We ran transition-state theory on r2SCAN+rVV10 (no better than guessing on published processes) on the initial uptake of tetrakis(dimethylamido)hafnium after the inhibitor thiophene (100 Pa; a layer with a one-molecule gap in each cell wherever it stays) on pair of bare W(110) and, as its reference, amorphous HfO₂ with 6.7 OH/nm² (at 10 Pa precursor) (remark: this method missed its lab check on sticking probabilities; first steps on ideal surfaces, not a film's selectivity; one patch of a glass that a learned potential made; this approach missed its lab check on selectivity; uptake on W(110) is rough) and found that its log10 of the uptake rate ratio of W(110) to HfO₂ at 150 °C is -4.1, its log10 of the uptake rate ratio of W(110) to HfO₂ at 250 °C is -5.4 and its log10 of the uptake rate ratio of W(110) to HfO₂ at 350 °C is -6.2.